Computed values

1. ordered W₀.₅Mo₀.₅Te₂, two-dimensional crystal, +2.4% biaxial strain in its plane: PBE mean electron effective mass 0.38 electron masses
2. ordered Na₁.₅Li₀.₅ZnS₂ (Imm2), +1.6% uniaxial strain along [100]: PBE mean electron effective mass 0.23 electron masses
3. ZnV₂O₆ (zinc metavanadate) (C2), +0.75% biaxial strain in the (001) plane: r2SCAN mean electron effective mass 3.97 electron masses
4. ordered Sc₀.₆In₀.₄N (R3̄m): PBE mean electron effective mass 0.62 electron masses
5. Hf3Si3N8 (R3), +2.25% uniaxial strain along [0001], other dimensions held: PBE (remark: doubtful) mean electron effective mass 0.90 electron masses
6. K₂Zn₆O₇ (P4₂/mnm), -1.5% biaxial strain in the (100) plane: r2SCAN mean electron effective mass 0.27 electron masses
7. SrCaTe2 (R-3m): LDA mean electron effective mass 0.32 electron masses
8. NaAlTe₂ (I4/mcm), -1% biaxial strain in the (001) plane: PBE mean electron effective mass 0.28 electron masses
9. BaAlGaO₃H₂ (P6̄2c): PBEsol mean electron effective mass 1.15 electron masses
10. ordered Al₂Hf₀.₅Ti₀.₅O₅ (Amm2), +2.4% biaxial strain in the (001) plane: PBEsol (remark: doubtful) mean electron effective mass 3.55 electron masses
11. In3GaO6 (R32), +2.25% biaxial strain in the (10-10) plane, other dimensions held: PBEsol mean electron effective mass 0.14 electron masses
12. KLaTi2O6 (Amm2), +2.4% shear strain between [001] and [100]: r²SCAN+rVV10 mean electron effective mass 1.01 electron masses